Simulation summary

Zr3PdO in Cmcm was studied in r2SCAN meta-GGA (remark: metallic, and in good metals electrons carry most of the heat), where its B/G equals 2.37, its longitudinal sound velocity equals 5.69 km s⁻¹, its sound velocity v_T (shear mode) equals 2.96 km s⁻¹, its average acoustic velocity equals 3.31 km s⁻¹, its T_Debye equals 383 K and its minimum lattice contribution to the thermal conductivity equals 0.98 W/(m K).

Within r2SCAN meta-GGA, CaAu4Zn2Al in R-3m, #166 is found to have an abs. cross section per particle volume (small sphere in water, 400–700 nm) of 14 μm²/μm³ and an abs. cross section per particle volume (small sphere in water, 700–1350 nm) of 2.8 μm²/μm³.

Within r2SCAN meta-GGA, the 193Ir Mössbauer spectrum of LaIrC2 in Amm2, #38 is found to have an isomer shift at Ir nuclei with respect to a metallic Ir absorber of 0.43 mm/s.

CaAg2P2 in I4/mmm was studied in r2SCAN meta-GGA, where its computed band gap equals 0.00 eV.

Within r2SCAN meta-GGA, perovskite LuGaO3 in Pnma is found to have an elastic stiffness constant C11 of 358 GPa, an elastic stiffness constant C12 of 163 GPa, an elastic stiffness constant C13 of 146 GPa, an elastic stiffness constant C22 of 287 GPa, an elastic stiffness constant C23 of 140 GPa and an elastic stiffness constant C33 of 338 GPa.

La2Cu3InGe4 in P-4m2 was studied in r2SCAN meta-GGA, where its occupation n_4p per Ge atom equals 3.0 and its band center ε_4p − E_F of occupied Ge states equals -3.28 eV.

Within r2SCAN meta-GGA, Ag3Bi3TiS8 in R-3m, #166 is found to have a bulk modulus B of 61 GPa.

Ti4CuInN2 in P-6m2 was studied in r2SCAN meta-GGA, where its CIE L* equals 76, its CIE 1976 a* coordinate equals -2, its colour coordinate b* equals 0.00 and its CIELAB chroma C* equals 2.